Calculated properties

Within hybrid DFT (HSE06), a neutral Pd interstitial (Pdᵢ) in YPd₂Si (space group No. 194) (32-atom cell, chemical potentials of the pure elements) (remark: doubtful: it includes the strain energy of another functional's geometry) is found to have a defect formation energy of -0.50 eV.
A neutral La vacancy (next to 3 As, 3 Ge and 8 La) in La10Ge3As3 (space group P31m) (48-atom cell, from the pure elements) was studied in PET-OMAD-S (machine-learned potential), where its defect formation energy equals 0.82 eV.
Within DFT (r2SCAN), a neutral Te vacancy (V_Te) in HfPTe (space group No. 12) (30-atom cell, chemical potentials of the pure elements) is found to have a defect formation energy of 2.46 eV.
Within DFT (r2SCAN), a neutral Te vacancy (V_Te) (site 2 of 6) in HfZrPtTe₆ (space group No. 156) (36-atom cell, chemical potentials of the pure elements) (remark: doubtful: it includes the strain energy of another functional's geometry) is found to have a defect formation energy of 3.35 eV.
Within vdW-DF2, a neutral In vacancy (V_In) in In₂GaAlP₄ (space group No. 38) (32-atom cell, chemical potentials of the pure elements) is found to have a defect formation energy of 3.50 eV.
A neutral Pd vacancy in CaPd2Ga3 (space group P6/mmm) (36-atom cell, from the pure elements) was studied in SevenNet-l3i5 (machine-learned potential), where its defect formation energy equals 1.28 eV.
Within DFT (r2SCAN), a neutral Te vacancy (V_Te) (site 2 of 2) in Cd₂Hg₂SeTe₃ (space group No. 25) (32-atom cell, chemical potentials of the pure elements) is found to have a defect formation energy of 2.05 eV.
Within PET-OMAD-S (machine-learned potential), neutral antisite S on the Se sublattice (S_Se) in In₂Ga₂S₃Se₃ (space group No. 146) (40-atom cell, chemical potentials of the pure elements) is found to have a defect formation energy of -0.25 eV.
Within DFT (r2SCAN), a neutral O vacancy (next to 1 Hf and 2 Ti) in HfWTi2O8 (space group C222) (36-atom cell, from the pure elements) is found to have a defect formation energy of 6.11 eV.
Within mBEEF, neutral O at an interstitial site (Oᵢ) in AuSnSb₂ (space group No. 122) (32-atom cell, chemical potentials of the pure elements) (remark: doubtful: it includes the strain energy of another functional's geometry) is found to have a defect formation energy of -1.62 eV.
A neutral C vacancy (Vac_C) in V₃C₂ (space group No. 167) (40-atom cell, V-rich growth conditions) was studied in DFT (LDA) (remark: doubtful: it includes the strain energy of another functional's geometry), where its defect formation energy equals 0.26 eV.
A neutral La-on-Ga antisite (site 3 of 3) in La2Au3ZnGa4 (space group P-4m2) (30-atom cell, from the pure elements) was studied in DFT-PBEsol, where its defect formation energy equals 1.78 eV.
A neutral Co vacancy (V_Co) in Ti₂Co (space group No. 140) (24-atom cell, Co-rich growth conditions) was studied in hybrid DFT (HSE06) (remark: doubtful: it includes the strain energy of another functional's geometry), where its defect formation energy equals 2.04 eV.
A neutral Sn vacancy (V_Sn) in Zn₂SnSiN₄ (space group No. 82) (40-atom cell, chemical potentials of the pure elements) was studied in optB86b-vdW (remark: doubtful: it includes the strain energy of another functional's geometry), where its defect formation energy equals 7.03 eV.
Neutral H at an interstitial site (Hᵢ) in SrAu₂In (space group No. 194) (32-atom cell, chemical potentials of the pure elements) was studied in PET-OMAD-S (machine-learned potential), where its defect formation energy equals -0.03 eV.
A neutral Pt-on-Ge antisite (site 3 of 3) in Ca2Pt3AlGe4 (space group P-4m2) (30-atom cell, from the pure elements) was studied in DFT (r2SCAN), where its defect formation energy equals 0.10 eV.
A neutral Ca interstitial (Caᵢ) in CaMgCu (space group No. 57) (24-atom cell, chemical potentials of the pure elements) was studied in DFT-PBEsol, where its defect formation energy equals 2.37 eV.
Within r²SCAN+rVV10+SOC, a neutral S vacancy (V_S) (site 2 of 2) in Zn₃SSeTe (space group No. 6) (24-atom cell, chemical potentials of the pure elements) is found to have a defect formation energy of 4.10 eV.
A neutral Ga-on-Te antisite (site 1 of 6) in In6GaTe6Se (space group Cm) (42-atom cell, from the pure elements) was studied in MACE-MPA-0 (machine-learned potential), where its defect formation energy equals 0.53 eV.
A neutral Po vacancy (site 2 of 2) in Cs3PoSe (space group P-6) (30-atom cell, from the pure elements) was studied in DFT-PBEsol (remark: doubtful), where its defect formation energy equals 2.23 eV.
A neutral Sc interstitial (Scᵢ) in Sc₅Ni₂Bi (space group No. 140) (32-atom cell, chemical potentials of the pure elements) was studied in DFT-PBEsol, where its defect formation energy equals 2.05 eV.
Within DFT-PBEsol, a neutral Te vacancy (V_Te) in Sc₂BiTe (space group No. 160) (28-atom cell, chemical potentials of the pure elements) is found to have a defect formation energy of 3.85 eV.
Within SevenNet-l3i5+D3(BJ) (machine-learned potential), a neutral Ti vacancy (V_Ti) (site 2 of 2) in MgZrTiO₅ (space group No. 8) (48-atom cell, chemical potentials of the pure elements) is found to have a defect formation energy of 12.04 eV.
Neutral H at an interstitial site (Hᵢ) in Mg₂CdO₃ (space group No. 9) (36-atom cell, chemical potentials of the pure elements) was studied in DFT (LDA) (remark: doubtful: it includes the strain energy of another functional's geometry), where its defect formation energy equals 0.49 eV.
Within DFT-PBEsol, a neutral S vacancy (V_S) (site 2 of 3) in Pb₃Cd₂S₅ (space group No. 12) (30-atom cell, chemical potentials of the pure elements) is found to have a defect formation energy of 2.23 eV.
Within DFT (r2SCAN), neutral antisite Mg on the Cu sublattice (Mg_Cu) (6-fold site) in MgCu₂O₄ (space group No. 74) (28-atom cell, chemical potentials of the pure elements) (remark: doubtful) is found to have a defect formation energy of -3.50 eV.
Within AM05, a neutral Ag vacancy (V_Ag) (site 2 of 4) in Ag₅Cu₃ (space group No. 8) (32-atom cell, Cu-rich growth conditions) (remark: doubtful: it includes the strain energy of another functional's geometry) is found to have a defect formation energy of 1.72 eV.
A neutral Ir vacancy (next to 6 Fe and 6 Ir) in FeIr2 (space group P21/m) (24-atom cell, Ir-rich) was studied in DFT-PBEsol, where its defect formation energy equals 2.42 eV.
A neutral Ga vacancy (V_Ga) (site 2 of 4) in ordered GaSe₀.₇₅S₀.₂₅ (space group No. 26) (32-atom cell, chemical potentials of the pure elements) was studied in GAM (remark: doubtful: it includes the strain energy of another functional's geometry), where its defect formation energy equals 1.84 eV.
Within DFT (r2SCAN), a neutral Pt-on-Ga antisite in VPtGa (space group I4mm) (27-atom cell, from the pure elements) is found to have a defect formation energy of -0.62 eV.
Neutral antisite Ba on the K sublattice (Ba_K) in K₂BaMnV₂O₈ (space group No. 164) (28-atom cell, chemical potentials of the pure elements) was studied in DFT (r2SCAN), where its defect formation energy equals -0.92 eV.
Within DFT (r2SCAN), neutral antisite As on the Ga sublattice (As_Ga) in GaAl₄P₂As₃ (space group No. 160) (70-atom cell, chemical potentials of the pure elements) is found to have a defect formation energy of 2.52 eV.